| Formula | Case | Method | Remark | Solution energy (taking up rock-salt MgO and giving off monoclinic HfO2) [eV per Mg] |
|---|---|---|---|---|
| free-standing (001) slab of polar orthorhombic (Pca21) HfO$_2$ with 6 cation layers | polar c axis, 1×2 cell, 2 OH⁻ on the P+ face and 2 H⁺ on the P− face, 1 Mg_Hf + 1 V_O per 52 Å² cell, Mg in the outermost cation layer of the P− face | LDA on r2SCAN+rVV10 geometries | not checked against measurements | -0.262 |